Calculated properties

monoclinic ordered InSe0.75S0.25 in Pm, #6 by r2SCAN+rVV10 (remark: doubtful: it includes the strain energy of another functional's geometry) -> formation energy from the elements -0.67 eV per atom
hexagonal Al5 Ba4 Ca1 In1 in P-6m2, #187, neutral barium-site vacancy (VBa) (14-fold site), 44-atom supercell, elemental reference states by r2SCAN+SOC -> defect formation enthalpy ΔHf 1.67 eV
ZrPtSe2Te2 in P-3m1, neutral Se-on-Te antisite, 24-atom cell, from the pure elements by rVV10 -> defect formation enthalpy ΔHf -0.05 eV
hexagonal Hf5 Si3 in P63/mcm, #193 by PBEsol -> unit cell dimension a 7.818 angstrom, c-axis length 5.440 angstrom [experimental value: a = 7.89, c = 5.55 Å (Mn5Si3 type)]
trigonal C1 Cr1 Ga1 Ta1 in P-3m1, #164 by PBEsol+DMFT -> computed electronic band gap 0.00 eV
monoclinic Cd5 Hg1 Se4 Te2 in Cm, #8, neutral antisite selenium on the tellurium sublattice (SeTe) (next to 4 Cd), 36-atom supercell, elemental reference states by PET-OMAD-S (machine-learned potential) -> defect formation enthalpy ΔHf -0.43 eV
TaRuSi in P21/m by r2SCAN+SOC (remark: doubtful: it includes the strain energy of another functional's geometry) -> formation energy from the elements -0.68 eV per atom
rhombohedral Bi2 Na1 O6 Ru1 in R3, #146, sulfur atom occupying an oxygen lattice site (SO) (3-fold site), on 1 of 18 sublattice sites by MACE-MPA-0 (machine-learned potential) -> substitution energy E_sub 2.44 eV
TiAu2Al in Fm-3m, (110) surface, 9.0 Å film by r2SCAN -> avg. NN distance rNN 2.731 angstrom, slab thickness between the outermost nuclei 6.901 angstrom, shortest interatomic distance 2.701 angstrom
(001) orthorhombic Al1 Ru6 Ti5 surface in Immm, #71, 19.3 Å thick by r2SCAN+SOC (remark: doubtful: it includes the strain energy of another functional's geometry) -> surface energy per unit area 2.90 J/m²
(010) monoclinic Mg1 Pt2 Si2 surface in C2/m, #12, 3.4 Å thick by MACE-MPA-0 (machine-learned potential) -> surface energy per unit area 1.68 J/m²
Mn2Fe5Ni7 in P4/mmm by r2SCAN -> electronic DOS in a window of about ±0.4 eV centered on the Fermi energy 0.590 states/eV per atom, spin polarization around the Fermi energy -38.20 %, maximum local spin moment 3.417 Bohr magnetons